Calculated properties

Within HSE06 hybrid DFT, AsPbSbZn [Cc] is found to have a formation energy of -0.06 eV/atom.
GeTi [P63/mmc] was studied in TM, where its formation energy equals -0.49 eV/atom.
Ba2Br2MgS2 [I4/mmm] was studied in DFT-LDA (remark: doubtful: it includes the strain energy of another functional's geometry), where its formation energy equals -2.16 eV/atom.
CaGeO8P2 [C2/m] was studied in WC (remark: doubtful: it includes the strain energy of another functional's geometry), where its formation energy equals -2.33 eV/atom.
Within DFT (PBEsol), AgGa2Sc [Fm-3m] is found to have a formation energy of -0.36 eV/atom.
Within SevenNet-0 (machine-learned potential), Lu2O6ScY [P1] is found to have a formation energy of -3.66 eV/atom.
Within DFT (PBEsol), Al2Li3MgZn6 [R3m] is found to have a formation energy of -0.15 eV/atom.
Within MS1, MoSeTe3Ti [P3m1] (remark: doubtful: it includes the strain energy of another functional's geometry) is found to have a formation energy of -0.49 eV/atom.
IrPd3Sc4 [P4/mmm] was studied in MACE-MPA-0 (machine-learned potential), where its formation energy equals -0.94 eV/atom.
Within r2SCAN meta-GGA, Ta6AgSn [Pm-3] is found to have a formation energy of 0.13 eV/atom.
S4Te3Zn7 [R3m] was studied in HSE06 hybrid DFT (remark: doubtful: it includes the strain energy of another functional's geometry), where its formation energy equals -0.75 eV/atom.
Within BLYP, Ge2PdSrZn [I-4m2] is found to have a formation energy of -0.52 eV/atom.
Within DFT (PBEsol), RbLiMgSe2 [I-4m2] is found to have a formation energy of -1.28 eV/atom.
Within DFT (PBEsol), AgO2Rb3 [Ibam] is found to have a formation energy of -0.88 eV/atom.
Within rVV10, Sb4Se3 [Pnma] is found to have a formation energy of -0.09 eV/atom.
Mg3CdZn2Se6 [P1] was studied in r2SCAN meta-GGA, where its formation energy equals -1.13 eV/atom.
Al3Cu2Sr [P6/mmm] was studied in SevenNet-l3i5 (machine-learned potential), where its formation energy equals -0.30 eV/atom.
Li6YLuAs4 [C2/m] was studied in DFT (PBEsol), where its formation energy equals -1.00 eV/atom.
Within r2SCAN meta-GGA, NOs2 [P63/mmc] is found to have a formation energy of 0.75 eV/atom.
Ag5Pt [Cmmm] was studied in HSE06 hybrid DFT, where its formation energy equals -0.02 eV/atom.
P4ReTaW2 [P-6m2] was studied in r2SCAN+SOC, where its formation energy equals -0.47 eV/atom.
Ti2TaNbC4 [Pmmm] was studied in PET-OMAD-S (machine-learned potential), where its formation energy equals -0.85 eV/atom.
AgK2LiO2 [I4/mmm] was studied in HSE06 hybrid DFT, where its formation energy equals -1.06 eV/atom.
CsHI2 [I4/mcm] was studied in rSCAN, where its formation energy equals -1.02 eV/atom.